Within r²SCAN, Bi2YBa3O9 (P-3m1) is found to have a volume per atom of 16.2 Å³/atom.